[r²SCAN] Li3CeU2S6 (C2/m, No. 12): magnetisation = 0.31 T, spin polarisation at Fermi level = 100 %
[r²SCAN] Sc3Ir2PdAl3 (P-62m, No. 189): mean Bader basin volume (Sc) = 10.7 Å³, mean Bader basin volume (Ir) = 32.2 Å³, mean Bader basin volume (Pd) = 30.8 Å³, mean Bader basin volume (Al) = 9.1 Å³
[r2SCAN with spin–orbit coupling] NaBi2Sb3O11 (Pn-3): valence spin splitting = 0.00 meV, valence spin splitting coefficient α = 0.00 eV Å, conduction spin splitting = 0.00 meV, conduction spin splitting coefficient α = 0.00 eV Å
[r²SCAN] Fe2NiPt8 (C2/m, No. 12): states at the Fermi level per eV per atom of its element (Fe 3d) = 0.57, states at the Fermi level per eV per atom of its element (Ni 3d) = 0.82, states at the Fermi level per eV per atom of its element (Pt 5d) = 0.63
[r²SCAN] SmHoY2N4 (P2/m): mean electron mass = 0.20 m_e
[r²SCAN] BaLa3Al2 (Pmc21, No. 26): electrons per atom (filled shells, Ba 5p) = 5.8, band centre from the Fermi level (filled shells, Ba 5p) = -14.00 eV, electrons per atom (filled shells, La 5d) = 2.3, band centre from the Fermi level (filled shells, La 5d) = -1.36 eV, electrons per atom (filled shells, La 4f) = 0.1, band centre from the Fermi level (filled shells, La 4f) = -0.85 eV
[HSE] KPb2MoF8 (P2/m): sizes of the largest moments within atomic spheres (Mo) = 1.76 μB
[r²SCAN] Sr2AgZnN (P21/m, No. 11): electrons per atom (filled shells, Ag 4d) = 9.9, band centre from the Fermi level (filled shells, Ag 4d) = -5.05 eV, electrons per atom (filled shells, Zn 3d) = 10, band centre from the Fermi level (filled shells, Zn 3d) = -7.42 eV, electrons per atom (filled shells, N 2p) = 4.8, band centre from the Fermi level (filled shells, N 2p) = -2.37 eV
[r2SCAN shifted to the HSE06 gap] Ba3MgPu2O9 (P-3m1, No. 164): refractive index at long wavelengths = 2.08, electronic permittivity = 4.33, refractive index at 589 nm = 2.15, birefringence at long wavelengths = 0.037, birefringence at 589 nm = 0.045, Abbe number = 20
[r²SCAN] CaAg3Zn2 (Cmcm, No. 63): colour CIELAB (L*) = 89, colour CIELAB (a*) = -2, colour CIELAB (b*) = 3, colour CIELAB (C*) = 3
[r²SCAN] Pd5PtSn2 (Pbam): width of hyperbolic range = 0.00 eV, mean interband ε2 from 800 to 2500 nm = 47
[r²SCAN] PaMnFeP2 (I-4m2, No. 119): absorption of a small sphere in water (400 to 700 nm) = 11 μm²/μm³, absorption of a small sphere in water (700 to 1350 nm) = 2.2 μm²/μm³
[r²SCAN] Zr4O (Cmce, No. 64) (remark: metallic, and in good metals electrons carry most of the heat): bulk over shear modulus = 2.11, longitudinal sound speed = 5.54 km/s, transverse sound speed = 2.98 km/s, mean sound speed = 3.33 km/s, Debye temperature = 370 K, minimum lattice thermal conductivity = 0.89 W/(m K)
[r2SCAN+U+rVV10] Rb3LiV2Cl9 (C2/m, No. 12): largest spin moment within a sphere = 2.11 μB
[r²SCAN] Zr2PtSi (Amm2, No. 38): reflectance (450 nm) = 47 %, reflectance (550 nm) = 53 %, reflectance (633 nm) = 53 %, reflectance (650 nm) = 54 %
[r²SCAN] V3Ru3Pt2 (Pmmm): absorption of a small sphere in water (400 to 700 nm) = 7.0 μm²/μm³, absorption of a small sphere in water (700 to 1350 nm) = 3.0 μm²/μm³